Heusler compound Ru₂CrSi / DFT-PBEsol (remark: not the ground state) / lattice constant a: 5.855 Å / density: 9.340 g/cm³ / mean distance to the nearest neighbour: 2.535 Å / shortest distance between two atoms: 2.535 Å
antifluorite Li2Se (Fm-3m), I substituting for Se, 1 in 16 / DFT-r2SCAN / lattice constant a: 6.012 Å / mean distance from the doped site to its 8 nearest neighbours: 2.901 Å / change in volume per atom: 2.155 %
Al₂NiFe (#225) / PET-OMat-S (machine-learned potential) / volume: 12 Å³/atom
GeSi₅ (#156) / SCAN / calculated band gap: 0.8 eV
ZnCd₂S₂Se (#44), (010) facet, 8.3 Å thin film / HSE06@PBE / calculated smallest direct gap: 2.313 eV
Hf2Si3GeN8 (Cm) / DFT-PBE (remark: doubtful: it includes the strain energy of another functional's geometry) / formation energy: -0.9 eV/atom
Al₂SrSi₂ (#164), neutral strontium-on-aluminum antisite (Sr(Al)), 45-atom supercell, referenced to the pure elements / DFT-r2SCAN (remark: doubtful: it includes the strain energy of another functional's geometry) / formation energy: 1.8 eV
ScY₂NaS₄ (#12), (010) facet, 5.8 Å thin film / DFT-PBE / density of states within about 0.2 eV of the Fermi level: 0.514 states/eV per atom